Calculated properties

the reaction CH3CHNCH3* → CH3CNCH3* + H* on Ni/Si-terminated NiSi(111); optB88-vdW//rev-vdW-DF2 (remark: not checked against measurements); reaction energy (each species adsorbed separately) -0.06 eV
gas-phase ion-pair formation e⁻ + MoCpMe → MoCp⁺ + CH3⁻ + e⁻; ωB97M-V//ωB97X-D3(BJ) (remark: not checked against measurements); thermochemical threshold energy at 0 K 8.73 eV
5-layer stack of H-MoTe2 in AbA CaC AbA CaC AbA stacking, sites lettered from the bottom, anions in capitals; LDA (remark: not checked against measurements); theoretical band gap 0.8 eV
m-hafnium dioxide, C–Si complex (C_O–Si_Hf), charge +2, at a 3-fold site of O, C1 symmetry, local vibrational mode: the 2nd highest of 2; RPBE at r2SCAN's lattice (remark: its lab check passed, but had no case like this; may lie within the host's longitudinal optical band); harmonic wavenumber 858 cm-1
free-standing HfO2 slab (parent phase: polar orthorhombic Pca21, orientation: (001), cation layers: 6), polar axis c, 1×2 cell, with 2 × (OH⁻ added on the positive face and H⁺ added on the negative face), doped with 2 In for Hf and 1 O vacancy per 52 Å² cell, dopants in the outermost cation layer at the polarization's negative face; PBEsol on r2SCAN+rVV10 geometries (remark: the same calculation in r2SCAN+rVV10 missed its lab check); segregation energy from the film's middle (negative if favorable) -0.372 eV per In
amorphous multicomponent oxide with In, Ga and Zn cations in a mole ratio of 10:1:1, In atom (neighbours O at 2.06, 2.12, 2.21, 2.24, 2.24 and 2.63 Å; nearest metal In at 3.23 Å; 2.68 Å from the defect) at interstitial H (charge +1; as a hydroxyl; nearest metals In at 2.7 Å, In at 2.7 Å, In at 2.8 Å, In at 2.8 Å and In at 2.9 Å); r2SCAN ΔSCF (remark: not checked against measurements; a learned potential made the glass; without the cell's charged background, about 0.2 eV higher per unit of positive charge); core-level In 3d binding-energy shift (relative to its element's mean in the defect-free film) 0.37 eV
interstitial F in amorphous In-Ga-Zn oxide (In:Ga:Zn = 4:1:1), at a site where it rests at charge -1 as a fluoride ion, with F bonded to In at 2.18 Å, In at 2.20 Å, Zn at 2.23 Å, Fermi level at the conduction band minimum, against ½F2; DD-PBE0 (remark: a learned potential made the glass; not checked against measurements; one site in one model); formation energy (charge -1) -3.44 eV
beta-gallia (space group No. 12), vacancy–H complex (V_O–H_i), on the O site with 4 Ga neighbours at a mean 2.01 Å, net spin 0 μB at charge +3 and 1 μB at charge +2, in a metastable form at charge +2; DD-r2SCAN (remark: one charge is never the lowest (negative U); the pair isn't bound at some charges); transition level above valence band (+3/+2) 4.32 eV; transition level below conduction band (+3/+2) 1.23 eV
4H-silicon carbide (space group No. 186), Fe replacing Si (Fe_Si), 4H polytype, hexagonal (h) Si site, charge -1, 5 unpaired electrons, no free-carrier scattering, 1e20 defects/cm³; HSE06 (partly with r2SCAN force constants) + T-matrix and Boltzmann transport (remark: the same calculation in r2SCAN missed its lab check on dopants that give free carriers; the defect's scattering is probably a little low; leaves out scattering by the defect's spin or reorientation); mean phonon-defect scattering rate (2 THz) 0.16 ns⁻¹; mean phonon-defect scattering rate (3 THz) 1.0 ns⁻¹; mean phonon-defect scattering rate (4 THz) 5.2 ns⁻¹; mean phonon-defect scattering rate (6 THz) 190 ns⁻¹; mean phonon-defect scattering rate (8 THz) 110 ns⁻¹; mean phonon-defect scattering rate (12 THz) 76 ns⁻¹
C11b MoSi2 (-3 0 1)/(-5 -1 8) 50° asymmetric grain boundary; PBEsol + Landauer transport (remark: the same calculation in r2SCAN missed its lab check on pure metals' clean boundaries; sensitive to the cell, as the crystal has few channels; a form of nearly equal energy has another resistance); specific resistance 38.5 fΩ m²; mean electron reflection probability (incident from the (-3 0 1) grain) 82.6 %; mean electron reflection probability (incident from the (-5 -1 8) grain) 85.3 %; Landauer conductance per area 0.02182 ×10¹⁵ S/m²
reaction Ru(tmm)(CO)2* → Ru(tmm)(CO)* + CO* on Ru(10-11), tmm: trimethylenemethane; r2SCAN+rVV10//rev-vdW-DF2 (remark: the same calculation in rev-vdW-DF2 missed its lab check); activation barrier from the adsorbed reactant 0.45 eV
Ni_4 cluster on the clean W-terminated WC(0001) surface, lowest form found, unreacted with the surface; r2SCAN+rVV10 (remark: this method missed its lab check); binding energy per atom against isolated adatoms (positive if bound) 0.19 eV; energy to detach one atom as an isolated adatom 0.22 eV; energy per atom relative to the bulk metal 0.11 eV; binding energy per atom against free atoms (positive if bound) 4.74 eV; energy to split into adsorbed clusters of 2 and 2 atoms 0.52 eV
GaAs:Be (F-43m, [Be] = 1.4×10²¹ cm⁻³, 6.25% of the Ga sublattice), periodic array of neutral dopants, at the undoped r2SCAN lattice, no spin-orbit coupling; HSE06 on r2SCAN geometries (remark: this method missed its lab check); rise of the absorption edge (undoped host with as many holes in rigid bands) 0.652 eV; optical effective mass (undoped host with as many holes in rigid bands) 0.428 m_e; unscreened plasma energy (undoped host with as many holes in rigid bands) 2.10 eV
Al[iPrNC(CH3)NiPr]I2 on the (110) face of CoAl exposing both Al and Co atoms, iPr-amd: N,N'-diisopropylacetamidinate; r2SCAN+rVV10//rev-vdW-DF2 (remark: the same calculation in rev-vdW-DF2 missed its lab check on binding energies; an adsorbate has partly split; the slab's lower magnetic state isn't used); harmonic free energy of adsorption at 10 Pa (200 °C) -2.41 eV; harmonic free energy of adsorption at 10 Pa (300 °C) -2.11 eV; harmonic free energy of adsorption at 10 Pa (400 °C) -1.80 eV
amorphous-phase Ru72B28, without spin; r2SCAN (remark: not checked against measurements; a learned potential made the glass); density 10.73 g/cm³; density of states at the Fermi level 0.76 states/(eV atom)
a-Al2O3 with an OH site density of 7.2 sites/nm², reaction Mo(CO)6 → Mo(CO)5* + CO at a full inhibitor layer of ethanethiol (bound by EtSH + OH* → C2H5S* + H2O; 4.5 per nm²), less one molecule per cell,, 1.11 nm² cell, gas at 10 Pa; transition-state theory on r2SCAN+rVV10 (remark: not checked against measurements; one patch of a glass that a learned potential made; the slab has a lower form; with estimated vibrations); log10 of the net rate per site in s⁻¹, ignoring competing reactions (150 °C) -7.8; log10 of the net rate per site in s⁻¹, ignoring competing reactions (250 °C) -6.5; log10 of the net rate per site in s⁻¹, ignoring competing reactions (350 °C) -5.6
the gas-phase reaction NH3 → NH2 + H; ωB97M-V//PBE0-D3(BJ) (remark: not checked against measurements); bond dissociation enthalpy at 298 K 448.1 kJ/mol; Gibbs energy of reaction at 298 K and 1 bar 413 kJ/mol; Gibbs energy of reaction at 500 K and 1 bar 389 kJ/mol; Gibbs energy of reaction at 700 K and 1 bar 363 kJ/mol
amorphous Si4O5N2, reaction Si-N + NH3 → Si-NH2 + H-N of one molecule with one Si-N bond, at one 1.84 Å bond picked for a low transition state and for a low product, with the attacked Si bonded to 3 O and 1 N, and the leaving N to 3 Si at angles of 110° and 142° to the bond; r2SCAN+rVV10 (remark: this method missed its lab check on reaction energies; a learned potential made the glass; the molecule falls apart with no barrier); reaction energy (from the free gas and the empty glass, negative if favourable) -1.88 eV
clean (100) surface of TiN, C atom (in C8H10O2Ru; bonded to 2 H, C and Ru; one of 2 alike) of the adsorbed product of the step Ru(dmbd)(CO)3 → Ru(dmbd)(CO)2* + CO* (dmbd = 2,3-dimethylbutadiene), coverage 0.86 per nm²; r2SCAN ΔSCF on r2SCAN+rVV10 geometries (remark: not checked against measurements; the product may have lower forms); initial-state part of the C 1s shift (relative to C bonded to 2 H, C and Ru in gaseous Ru(dmbd)(CO)3, after adding the adsorbate-free surface's work function) -1.34 eV
O_N substitutional defect at the 180° DW on (21-30) in wz-AlN, an IDB* with a kink every 2½ cells, whose step moves those kinks, at +4% biaxial strain across the polar axis, charge +1, one defect per 83 Å² of wall; r2SCAN on r2SCAN+rVV10 geometries (remark: not checked against measurements; uncorrected for its images' field, which can attract the wall); barrier for the wall to step through the defect (easier direction) 0.546 eV; barrier for the wall to step through the defect (harder direction) 0.546 eV; highest overall climb for the wall to pass the defect (easier direction) 0.779 eV; highest overall climb for the wall to pass the defect (harder direction) 0.824 eV
gas-phase reaction SiPh(NMe2)3 → Si(NMe2)3 + Ph; r2SCAN-D4//PBE0-D3(BJ) (remark: not checked against measurements); bond dissociation enthalpy at 298 K 392.4 kJ/mol
silicon-I, B–Ga complex (B_Si–Ga_Si), in its lowest form at each charge; HSEsol; relaxation volume (charge -1, Fermi level at the valence band top) -13.4 Å³; relaxation volume (charge -1, Fermi level at the conduction band bottom) -10.6 Å³; slope of the formation energy with tensile biaxial strain in the (001) plane (charge -1, Fermi level at the valence band top) 104 meV/%; slope of the formation energy with tensile strain under uniaxial stress along [110] (charge -1, Fermi level at the valence band top, minimum over orientations) 28 meV/%; slope of the formation energy with tensile strain under uniaxial stress along [110] (charge -1, Fermi level at the valence band top, maximum over orientations) 68 meV/%
zinc-blende aluminum arsenide (space group No. 216), Ge replacing Al (Ge_Al), charge +1, atom: As with 1 Ge at 2.46 Å and 3 Al at 2.49 Å, 2.5 Å from the defect; PBEsol ΔSCF on r2SCAN geometries (remark: such values missed their lab check); core-level As 3d binding-energy shift (relative to the perfect crystal) 0.66 eV
outward diffusion of N at the Si-terminated IrSi(011) surface, axes b < a < c, 1.3 N atoms/nm², from its most stable site up to 2.15 Å deep to that on the surface; r2SCAN+rVV10 on rescaled rev-vdW-DF2 geometries (remark: not checked against measurements; a whole plane shifted sideways, so it may depend on the slab's size); overall barrier (without zero-point energy) 0.85 eV
gas-phase reaction Ni(CH2CHCH2)2 → Ni(CH2CHCH2) + CH2CHCH2; RPBE//PBE0-D3(BJ) (remark: not checked against measurements); reaction enthalpy at 298 K 303.6 kJ/mol
O-covered Ir(111) (0.25 ML, fcc sites, 2×2), Cl atom (bonded to 3 Ir of the surface) of reacted ClF3 (split into Cl (on Ir) and 3 × F (on Ir)), coverage 0.98 per nm²; r2SCAN+rVV10 (remark: other products may be lower); bond length Cl-Ir (to the surface) 2.50 Å; height above the adsorbate-free surface's top heavy atom 0.8 Å
cubic yttrium(III) oxide, O-site vacancy (V_O), charge +1, spin 1/2, about C1 symmetry, nucleus: O with 4 Y at 2.17 to 2.35 Å, 6.23 Å from the atom with the most spin; r2SCAN on HSE06 geometries; quadrupole coupling eQVzz/h of ¹⁷O -0.87 MHz; net spin on the atom (in its Voronoi cell) 0.010 electrons
H-capped germanium (100)-(2×1) surface, one H on each atom of the dimers, SiH4 adsorbed, 1.28 nm² cell; HSE06-D3(BJ)//r2SCAN+rVV10 (remark: not checked against measurements); molecular adsorption energy (negative if bound) -0.32 eV
hydrogen-passivated silicon (001) surface with 2×1 periodicity, reaction SiH3(g) + H* → SiH4(g) (abstraction by a radical) at a surface Ge atom next to Ge, 2.36 nm² cell; RPBE//r2SCAN+rVV10 (remark: r2SCAN+rVV10 missed its lab check on barriers); activation barrier (from the adsorbed state) 0.07 eV; transition-state energy (relative to the separated reactants) 0.26 eV; reverse barrier (from the adsorbed products) 0.94 eV; overall barrier (largest rise from any state to a later one, desorption included) 0.26 eV
Co (space group Fm-3m); r2SCAN on rescaled PBEsol geometries (remark: not checked against measurements); bulk ballistic conductance per area at 300 K (along [111]) 1.23 ×10¹⁵ S/m²
InAs:B (F-43m, [B] = 1.1×10²¹ cm⁻³, 6.25% of the In sublattice), periodic array of neutral dopants, at the undoped r2SCAN+rVV10 lattice, no spin-orbit coupling; TASK on r2SCAN geometries (remark: not checked against measurements); shift of the valence band edge on doping (aligned at the host's cores) -0.002 eV; spectral weight kept by the valence band edge 92 %; share of the valence band edge on B 0.6 %; shift of the conduction band edge on doping (aligned at the host's cores) -0.253 eV; spectral weight kept by the conduction band edge 93 %; share of the conduction band edge on B 4.5 %
vacant O site near the boundary between non-crystalline HfO2 and non-crystalline In3GaZn2O8, 6.0 Å into the amorphous HfO2 from interface 2, total charge +1, reaction: H in the O vacancy → the vacancy + H on a nearby anion; r2SCAN (remark: one path at one site in one model; may include a change elsewhere in the stack; a lower spin state wasn't relaxed; only H's modes are counted; not checked against measurements); zero-point correction to the forward barrier (with hydrogen) -0.047 eV; zero-point correction to the forward barrier (with deuterium) -0.033 eV; zero-point correction to the reverse barrier (with hydrogen) -0.149 eV; zero-point correction to the reverse barrier (with deuterium) -0.106 eV; zero-point correction to the reaction energy (with hydrogen) 0.102 eV; zero-point correction to the reaction energy (with deuterium) 0.072 eV